When the (100) surface of RhSn (P213) (RhSn-terminated, with Sn beneath) is calculated with r2SCAN, the surface energy is 1.10 J/m².

When the (10-11) surface of BaCu2Si (R-3m) (terminated by half a layer of Si, with Cu beneath) is calculated with r2SCAN, the surface energy is 0.97 J/m².

We ran r2SCAN on the (001) surface of Bi2TeO6 (Cmce) (ending in half a plane of Bi2Te over O) and found that its surface energy is 1.06 J/m².

We ran r2SCAN on the (110) surface of AgAlGe2O6 (C2/c) (terminated by half a layer of O, with half a layer of O and Ag beneath) and found that its surface energy is 1.13 J/m².

We ran r2SCAN on the (001) surface of SrCo2GeN (Cmcm) (ending in half a plane of SrGe over Co) and found that its surface energy is 1.54 J/m².

We ran r²SCAN+rVV10 on the (310) surface of Mg2CdTeSe2 (Cmc21) (ending in MgCdTeSe over MgSe) and found that its surface energy is 0.48 J/m².

When the (001) surface of Ta5Si (Cmmm) (terminated by half a layer of Ta2Si, with 3 Ta beneath) is calculated with r2SCAN, the surface energy is 2.84 J/m².

When the (100) surface of C14H9CuNO5 (P21) (terminated by H (out of C3H3), with H (out of CH), 2 C (out of C3H2), H, CH2 (out of C3H2), N, C, C (out of CH), C3H2 (out of C3H3) and C beneath) is calculated with r²SCAN+rVV10, the surface energy is 0.23 J/m².

When the (100) surface of ordered Ba0.5Sr0.5Mg (Fm-3m) (terminated by half a layer of Mg, with BaSr beneath) is calculated with r2SCAN, the surface energy is 0.59 J/m².

When the (100) surface of SrGe(PO4)2 (C2/m) (O-terminated, with O and P beneath) is calculated with r2SCAN, the surface energy is 1.03 J/m².

We ran r2SCAN on the (001) surface of Na2Li2B2O5 (Cmcm) (terminated by half a layer of Na, with Li beneath) and found that its surface energy is 0.79 J/m².

When the (001) surface of Ag4MnSb2S6 (P21/c) (ending in S over Sb) is calculated with r2SCAN, the surface energy is 0.35 J/m².

When the (011) surface of Sr10Al4Si6O (Immm) (terminated by half a layer of SrO, with Si beneath) is calculated with r2SCAN, the surface energy is 0.81 J/m².

When the (10-1) surface of Mg6Se5S (C2/m) (Mg6Se5S-terminated, with Mg6Se5S beneath) is calculated with r2SCAN, the surface energy is 0.41 J/m².

We ran r2SCAN on the (100) surface of La5Cu5O13 (P4/m) (terminated by half a layer of La, with CuO beneath) and found that its surface energy is 1.18 J/m².

We ran r²SCAN+U on the (10-11) surface of BaFe4O7 (P63/m) (ending in half a plane of O over Ba (out of BaO2), 2 O (out of BaO2), Fe, Fe, O, half a plane of O and Fe) and found that its surface energy is 1.22 J/m².

We ran r2SCAN on the (0001) surface of YCo3 (R-3m) (ending in half a plane of Co over Y) and found that its surface energy is 1.55 J/m².

When the (0001) surface of ScHCl (R-3m) (ending in Cl over Sc) is calculated with r²SCAN+rVV10, the surface energy is 0.13 J/m².

We ran r2SCAN on the (110) surface of Ba2Ti3O8 (C2/m) (O-terminated, with O and BaTi beneath) and found that its surface energy is 0.54 J/m².

We ran r2SCAN on the (111) surface of HoAl3 (Pm-3m) (ending in HoAl3 over HoAl3) and found that its surface energy is 1.35 J/m².

We ran r2SCAN on the (100) surface of LaRhC2 (P41) (Rh2C3-terminated, with La2C beneath) and found that its surface energy is 1.63 J/m².

We ran r2SCAN on the (111) surface of Sr2PbO4 (Pbam) (terminated by 2 O, with Sr beneath) and found that its surface energy is 0.81 J/m².

We ran r²SCAN+rVV10 on the (10-1) surface of La6AsTe3S2 (C2/m) (terminated by 3 La, with AsTe3S2 beneath) and found that its surface energy is 0.71 J/m².

When the (010) surface of wurtzite-stannite Cu2CdGeS4 (Pmn21) (terminated by 2 S, with 2 Cu beneath) is calculated with r2SCAN, the surface energy is 0.24 J/m².